DFT results

Task: estimate the r²SCANh result for PdSb32O47 (P1).
Answer: volume 17.3 Å³ per atom

Q: What does r2SCAN meta-GGA give for Be4TeO7(11-20) (P6_3mc) (remark: may be polar)?
A: The surface energy is 1.94 J/m².

Task: estimate the r2SCAN meta-GGA result for TiSi11N16(10-2) (Pm).
Answer: surface energy 2.02 J/m²

Q: What does r2SCAN meta-GGA give for PbCe2ThGe4O16 (P1)?
A: The net moment is 0.00 μB per atom.

Q: What does r2SCAN meta-GGA give for ZrMgN2 (I4_1/amd)?
A: The binding energy of a hydrogen-like donor is 2.2 meV, the orbital radius of a hydrogen-like donor is 63.4 Å and the static permittivity that screens a point charge is 50.7.

Task: estimate the r2SCAN meta-GGA result for Au (Im-3m).
Answer: net moment 0.00 μB per atom

Q: What does r2SCAN meta-GGA give for CoSc6Sb2 (P-62m)?
A: The largest atomic moment is 1.08 μB, the magnetisation is 0.20 T, the size of the spin polarisation at Fermi level is 39 % and the lead of parallel spins over the best other order is 64 meV per magnetic atom.

Q: What does r2SCAN meta-GGA give for Mg3HgO2F4 (C2/m)?
A: The energy of formation is -2.95 eV per atom.

Q: What does r2SCAN meta-GGA give for CdAg2SiS4 (I-42m)?
A: The energy of formation is -0.56 eV per atom.

Q: What does DFT (PBEsol) give for TiAlLaBaO6 (P4bm)?
A: The volume is 11.7 Å³ per atom.

Q: What does r2SCAN meta-GGA give for BaVO3 (Pm-3m)?
A: The largest atomic moment is 0.87 μB, the magnetisation is 0.19 T and the lead of parallel spins over the best other order is 14 meV per magnetic atom.

Task: estimate the QSGW result for Cd3Hg2TeS4 (I-4m2).
Answer: calculated band gap 1.07 eV

Task: estimate the r²SCAN+D4 result for LiOH·H2O (Pm).
Answer: energy of formation -1.36 eV per atom
Measurements on LiOH(H2O) (C2/m) find a formation enthalpy of -188.77 kcal/mol (single crystal, 298 K).

Q: What does HSE06 hybrid DFT give for BeAs2O6 (C2)?
A: The calculated least direct gap is 5.29 eV and the calculated band gap with spin-orbit coupling is 5.25 eV.

Task: estimate the r2SCAN meta-GGA result for AlAu2Ti4N2 (P6_3/mmc) (remark: the magnetic order is undecided).
Answer: net moment 0.06 μB per atom

Task: estimate the r2SCAN meta-GGA result for Ir8SrO20 (P-42_1m).
Answer: bulk modulus 142 GPa